Computed values

With DFT-r2SCAN, we obtain for a tellurium–silicon defect pair (Te(Sb)–Si(Sb)) in gallium antimonide (GaSb) (lowest-energy structure taken separately for each charge) (remark: not checked against measurements) a relaxation volume in charge state 0 of -11.7 Å³, a slope of the defect formation energy versus biaxial strain in the (001) plane (tensile positive) for charge state 0 of 45 meV/%, a minimum ∂E_form/∂ε over orientations, uniaxial tension along [110] with lateral relaxation, charge state 0 of 21 meV/% and a dE_f/dε for uniaxial stress ∥ [110] (ε > 0 in tension, q = 0, max. over orientations) of 23 meV/%. With r2SCAN + T-matrix and Boltzmann transport, we obtain for sodium incorporated on the boron sublattice in cubic boron phosphide (1×10²⁰ defects per cm³ in the +1 charge state, 1 unpaired spin each, Na displaced from the lattice site, without phonon-carrier scattering) (remark: this method missed its lab check on dopants that give free carriers; leaves out scattering by the defect's spin or reorientation; rough, as its spin state depends on the k-points; rough, as an atom is too loosely held to be harmonic; its structure depends on the supercell's size) a mean phonon-defect scattering rate at 1.5 THz (mass perturbation only) of 0.0054 ns⁻¹, a mean phonon-defect scattering rate at 2 THz (mass perturbation only) of 0.018 ns⁻¹, a mean phonon-defect scattering rate at 3 THz (mass perturbation only) of 0.098 ns⁻¹, a mean phonon-defect scattering rate at 4 THz (mass perturbation only) of 0.36 ns⁻¹, a mean phonon-defect scattering rate at 6 THz (mass perturbation only) of 3.4 ns⁻¹ and a mean phonon-defect scattering rate at 8 THz (mass perturbation only) of 13 ns⁻¹. With PBEsol ΔSCF on r2SCAN+rVV10 geometries, we obtain for a surface Ga atom (bonded to 3 As, and to P of the adsorbate; 0.5 Å below the adsorbate-free surface's top heavy atom) beside intact adsorbed PH3 on clean GaAs(110) (surface coverage 0.74 nm⁻²) (remark: its lab check passed, but had no case like this) a Ga 2p3/2 relative binding energy (substrate line set to zero) of 0.12 eV. Calculations on the dissociation of aqueous [Pt(NH₃)₃(H₂O)]²⁺ into [Pt(NH₃)₃(OH)]⁺ and H⁺ with ωB97M-V/SMD//B3LYP-D4 with 12 explicit outer waters plus a DLPNO-CCSD(T) correction found without them (remark: the same calculation in ωB97M-V/SMD missed its lab check; the method's mean absolute error on like measurements is 1.9 log units) yield an acid dissociation exponent at 25 °C of 0.8. Calculations on the reaction AlCl3 → AlCl2* + Cl* (dissociative adsorption) on bare Si(100), with buckled dimers (p(2×2)) (1.18 nm² cell) with transition-state theory on r2SCAN+rVV10 (remark: this method missed its lab check on barriers; a lower path may exist; the saddle may be that of another motion) yield a common logarithm of the rate coefficient in s⁻¹ for reaction from the adsorbed state at T = 100 °C of 6.4, a common logarithm of the rate coefficient in s⁻¹ for reaction from the adsorbed state at T = 200 °C of 7.7, a common logarithm of the rate coefficient in s⁻¹ for reaction from the adsorbed state at T = 300 °C of 8.6 and a common logarithm of the rate coefficient in s⁻¹ for reaction from the adsorbed state at T = 400 °C of 9.2. With r2SCAN+rVV10//rev-vdW-DF2, we obtain for chd adsorbed on Ru(0001) precovered with 1.9 (MeCp) per nm² (1.59 nm² cell, chd: 1,3-cyclohexadiene) (remark: the same calculation in rev-vdW-DF2 missed its lab check on clean surfaces; the clean surface's cell may differ in width) an adsorption energy difference from the bare surface (positive if weaker) of 0.48 eV. With DFT-r2SCAN, we obtain for an O atom (bonded to 2 Ga and 1 Zn; 2.65 Å from the defect) at an O vacancy (charge 0; the missing O was bonded to 2 Ga and 1 Zn; nearest metals Ga at 1.5 Å, Ga at 1.6 Å, Zn at 2.7 Å, Ga at 3.0 Å and Ga at 3.5 Å) in amorphous 1:4:1 indium-gallium-zinc oxide (remark: such values missed their lab check; a learned potential made the glass) a nuclear quadrupole coupling constant C_Q of ¹⁷O of 5.69 MHz and a quadrupole asymmetry parameter η of 0.54. With r2SCAN on HSE06 geometries, we obtain for C on O's site next to Ca on Hf's site in monoclinic HfO2 in P21/c (charge 0, spin 1, on the O site with 3 Hf at a mean 2.08 Å, about C1 symmetry, nucleus: O with 3 Hf at 2.02 to 2.10 Å, 2.67 Å from the atom with the most spin) (remark: the sign means little, as η is near 1) a CQ(¹⁷O) of -0.67 MHz. Calculations on the reaction Sr-O + NH3 → Sr-NH2 + H-O of one molecule with one Sr-O bond in amorphous-phase SrTiO₃ (for cleavage of one typical Sr–O bond of length 2.5 Å, Sr center bound to 8 O, departing O bound to 1 Ti and 3 Sr, angles at O of 94°, 106° and 114° to the bond) with r2SCAN+rVV10 (remark: this method missed its lab check on reaction energies; a learned potential made the glass; other bonds change too; the search is unsure in glasses with a metal) yield an energy of the product minus that of the free molecule plus the empty glass of 1.37 eV. With r2SCAN+rVV10//rev-vdW-DF2, we obtain for MoF₅ adsorbed on the Si-terminated Mo₃Si(110) surface precovered with 8.9 Si atoms/nm² (simulation cell of 1.35 nm² in the surface plane) (remark: the same calculation in rev-vdW-DF2 missed its lab check on clean surfaces) a surface binding energy of the adsorbate, Eb (negative if bound) of -2.41 eV. Calculations on Bᵢ migration in niobium carbide (NbC) in Fm3̄m (exposed to B₂H₆ and H₂ at 1 bar each, extrapolated from infinite dilution, ignoring compound formation) with r2SCAN + harmonic transition-state theory (remark: not checked against measurements; the defect's cell may have distorted, which slightly raises its energy) yield a log₁₀[Φ/(atoms m⁻¹ s⁻¹)] at 100 °C of -32.3, a log₁₀[Φ/(atoms m⁻¹ s⁻¹)] at 400 °C of -5.6 and a log₁₀[Φ/(atoms m⁻¹ s⁻¹)] at 800 °C of 6.9. With HISS, we obtain for a near-interface Hf-O bond (regular, non-defective) in the HfO₂/GaAs(110) stack (1.8 Å into the amorphous HfO2 from interface 1, the upper (110) face of GaAs against HfO2, total charge 0, reaction: Hf-O + H2 → Hf-H + H-O) (remark: one path at one site in one model; the reactants have a lower arrangement; the products have a lower arrangement; not checked against measurements) an energy difference between final and initial states, E_f − Ei of 0.71 eV. With G0W0@ωB97X-D3(BJ)//ωB97X-D3(BJ), we obtain for gaseous BH(NMe3) (name: hydrido(trimethylamine)boron) (remark: not checked against measurements; a ground state's spin is unsure) an EB of occupied level 9 (numbered from the HOMO, degenerate levels grouped) of 21.3 eV, an EB of occupied level 10 (numbered from the HOMO, degenerate levels grouped) of 24.1 eV and an EB of occupied level 11 (numbered from the HOMO, degenerate levels grouped) of 30.3 eV. With DD-RSH-CAM, we obtain for magnesium incorporated on the scandium sublattice in cubic scandium oxide (24d Wyckoff site with 6 oxygen neighbors, average site–O distance 2.12 Å) (remark: a further charge may be stable; this method missed its lab check) a most positive thermodynamically stable charge state of 1 e. With r2SCAN+rVV10, we obtain for Ca+Sn co-substituted rocksalt GaN (cation-site fractions: 4.17% Ca, 4.17% Sn) (zero stress, one Ga₄₄Ca₂Sn₂N₄₈ special quasirandom structure (SQS)) (remark: not checked against measurements) a lattice parameter a of 4.258 Å. With LDA + Kubo-Greenwood on PBEsol geometries, we obtain for randomly distributed substitutional Sn on Si sites in titanium disilicide (TiSi₂) in Fddd (concentration 4% on the silicon sublattice, 2.9 per 100 sites overall, frozen ions, orientationally averaged) (remark: the extrapolation to zero broadening is over 20% unsure; may be somewhat high, as the method gives the perfect crystal a resistivity too) an electrical resistivity in the T → 0 limit of 7.3 micro-ohm cm and a residual electrical resistivity normalized by defect concentration of 2.6 μΩ cm per % of sites. With binary-encounter-Bethe (BEB) theory on G0W0 levels//ωB97X-D3(BJ), we obtain for gaseous Zr(OH)2 (name: dihydroxozirconium) (remark: not checked against measurements; a ground state's spin is unsure) a Maxwellian EII rate coefficient at kT_e = 2 eV of 1.6e-15 m³/s, a Maxwellian EII rate coefficient at kT_e = 3 eV of 7e-15 m³/s, a Maxwellian EII rate coefficient at kT_e = 5 eV of 2.7e-14 m³/s and a Maxwellian EII rate coefficient at kT_e = 10 eV of 9.5e-14 m³/s. Calculations on aqueous-phase HO₂⁻ oxidation of the Si-H bond, with SiH(NH₂)₂-H as a cluster model of hydrogen-rich nitride or polysilazane (3 more waters included explicitly, 1 mol dm⁻³ etchant, oxidation proceeds stepwise) with DLPNO-CCSD(T)/CBS//B3LYP-D4 plus ωB97M-V/SMD solvation (remark: this method missed its lab check) yield a relative Gibbs energy of the pre-reactive complex (25 °C, separated reactants as zero) of 16.7 kJ mol⁻¹, a Gibbs free energy of the first transition state (Si-O bond formation and H transfer) relative to the separated reactants at 25 °C of 44.1 kJ mol⁻¹, a Gibbs free energy of the first intermediate (adduct) relative to the separated reactants at 25 °C of 23.4 kJ mol⁻¹, a relative Gibbs energy of TS2 (hydrogen transfer, 25 °C, separated reactants as zero) of 30.2 kJ mol⁻¹, a ΔG(IM2) relative to isolated reactants (adduct, T = 25 °C) of -0.5 kJ mol⁻¹ and a TS3 free energy relative to infinitely separated reactants (Si–O bond-forming step with 2 H transfers, T = 25 °C) of 66.4 kJ mol⁻¹. Calculations on the tantalum interstitial in magnesium aluminate spinel with DFT-HSE06 (remark: a lower state may be missing; this method missed its lab check on levels) yield a ZPL (h⁺ capture at q = +3) of 3.59 eV, a Franck-Condon shift dFC for capture of a hole by a center of charge +3 of 1.31 eV, a mean phonon energy ħω for hole capture at q = +3 of 92 meV, a lower bound on the Huang–Rhys factor S for hole capture in charge state +3 of 14.2, a ΔEb (classical, nonradiative hole capture, q = +3) of 0.99 eV and a luminescence peak if a centre of charge +3 captures a hole radiatively of 2.28 eV. With r2SCAN on HSE06 geometries, we obtain for rhodium incorporated on the germanium sublattice in tetragonal germanium dioxide (charge +1, spin 1, about D2h symmetry, nucleus: Ge with 6 O at 1.87 to 1.95 Å, 3.47 Å from the atom with the most spin, mean of 4 alike) (remark: the isotropic part lacks core polarization) a ⁷³Ge Fermi contact hyperfine interaction of 1.23 MHz and a uniaxial part (A∥ − A_iso)/2 of the Ge-73 hyperfine tensor of -0.03 MHz. With RPBE, we obtain for Mo (bcc) sigma-5 (310)[001] symmetric tilt boundary containing Au (Γ = 1/0.78 atoms/nm²) (remark: the same calculation in r2SCAN missed its lab check) a min E_seg vs. substitutional solute in bulk Mo (E_seg < 0: segregation favored) of -0.87 eV. With DFT-r2SCAN, we obtain for Ge-site Pd impurity at the 30-degree Shockley partial dislocation in germanium (Ge) in Fd3̄m (Burgers vector 1/6⟨112⟩, line along ⟨110⟩, glide plane (111), core structure: glide set, with its core atoms paired along the line, one defect per 16.1 Å of line) (remark: this method missed its lab check in Si) a segregation energy from the bulk (charge state 0) to the dislocation core (charge state -1), Fermi level at mid-gap, sign chosen so that positive means attraction of 1.01 eV, a dislocation binding energy of the defect with charge 0, positive if attractive of 1.02 eV and a dislocation binding energy of the defect with charge -1, positive if attractive of 1.15 eV. With PBEsol on HSE06 geometries, we obtain for a lithium–iron defect pair (Li(Ga)–Fe(Ga)) in gallium nitride (GaN) (charge +1, spin 3, about Cs symmetry, nucleus: Ga with 4 N at 1.93 to 1.95 Å, 4.54 Å from the atom with the most spin, mean of 2 alike) (remark: may be spin-contaminated; not a gapped ground state in this method) a nuclear quadrupole coupling constant (NQCC) of gallium-69 of 9.58 MHz and a Voronoi spin population of the atom of 0.000 electrons. Calculations on the aqueous half-reaction [WO2Cl(OH)2(H2O)]⁻ + e⁻ ⇌ [WOCl(OH)4]²⁻ with LC-ωPBE-D3(BJ)/SMD//B3LYP-D4 with no outer waters and a literature proton hydration energy (remark: the same calculation in ωB97M-V/SMD missed its lab check; the method's mean absolute error on like measurements is 0.44 V) yield a standard redox potential (vs. SHE) of -1.19 V. With rev-vdW-DF2, we obtain for the elementary step CH₃OH(ad) → CH₃O(ad) + H(ad) on acac-modified Ir(211) (ligand density 1.6 nm⁻²) (1.82 nm² cell, acac: acetylacetonate) (remark: this method missed its lab check on clean surfaces' barriers; the layer has a lower arrangement that the search missed; the barrier may be too high, as the path starts above the reactants' lowest state; the search may have missed a lower arrangement of the layer; any barrier to entering the layer is left out) a TS energy vs. gas-phase reactant of -0.20 eV. With DFT-HSE06, we obtain for a phosphorus-on-gallium antisite in gallium phosphide (GaP) (N↑ − N↓ equivalent to 0 μB at q = 0 and 1 μB at q = -1) (remark: such barriers missed their lab check, and real ones can be far lower) a classical thermal barrier for electron capture from the 1D configuration-coordinate model, starting charge state 0 of 0.00 eV and a Marcus-theory energy barrier to electron capture, initial charge 0 of 0.00 eV. Calculations on the reaction P-O + HBr → P-Br + H-O of one molecule with one P-O bond in phosphosilicate glass with one P to eight Si (modelled as Si32P4O74) (at one 1.55 Å bond picked as typical, with the attacked P bonded to 4 O, and the leaving O to 1 P and 1 Si at an angle of 152° to the bond, before the molecule comes) with r2SCAN+rVV10 (remark: the glass is a bond-switching model) yield an attacked-P Bader charge of 3.78 e and a Bader effective charge of the departing O atom of -1.61 e. Calculations on the elementary step Al(C2H5)2(Cp)* -> Al(C2H5)(Cp)* + C₂H₅* on the Al/Ru-terminated RuAl(110) slab with rev-vdW-DF2 yield an Al-C bond length in the transition state (breaking bond) of 2.49 Å, a ν‡ (magnitude of the imaginary frequency, fixed slab) of 90 cm^-1, a net Bader charge of the adsorbate at the transition state of -0.25 e and a ZPE(TS) − ZPE(reactant state) of 0.01 eV. With transition-state theory on r2SCAN+rVV10, we obtain for the reaction OH* + H2S → SH* + H2O (surface group's replacement) on hydroxylated anatase TiO2(001), with 4.7 terminal OH per nm² (1.28 nm² cell) (remark: not checked against measurements; the products lie above the transition state) a base-10 logarithm of the per-site rate (s⁻¹, per free site) of barrier crossing from the gas at 1 Torr and 100 °C of -1.6, a base-10 logarithm of the per-site rate (s⁻¹, per free site) of barrier crossing from the gas at 1 Torr and 200 °C of -0.8, a base-10 logarithm of the per-site rate (s⁻¹, per free site) of barrier crossing from the gas at 1 Torr and 300 °C of -0.3, a base-10 logarithm of the per-site rate (s⁻¹, per free site) of barrier crossing from the gas at 1 Torr and 400 °C of 0.1, a log10 of the rate coefficient in s⁻¹ for crossing the barrier out of the adsorbed state at 100 °C of 3.2 and a log10 of the rate coefficient in s⁻¹ for crossing the barrier out of the adsorbed state at 200 °C of 5.1. With r2SCAN+rVV10, we obtain for the reaction PbI* + F* → Pb vacancy + PbFI(g) at a top Pb atom (originally bonded to 7 F) on (111)-oriented β-PbF₂ surface (lateral cell area of 1.35 nm²) (remark: not checked against measurements; may include a rearrangement of the surface; the vacancy's form may be peculiar to r2SCAN+rVV10) an energy to desorb the etch product of 2.94 eV. With PBEsol on r2SCAN geometries, we obtain for Mn on N's site in Nb4N3 in I4/mmm (the lowest of the inequivalent sites) (remark: not checked against measurements) a dissolution energy of Mn with bulk Mn and N₂ as reference states of 6.28 eV. With B3LYP-D4/C-PCM, we obtain for the first intermediate in the aqueous cleavage of the Si-N bond of Si(NHSiH3)F2-NHSiH3 (a cluster model of silicon nitride) by F⁻ with NH4⁺ (3 further explicit waters, etchant at 1 mol/L, its parts already together, associative path; at this point: adduct) a silicon–nitrogen separation along the bond to the leaving group of 1.742 Å.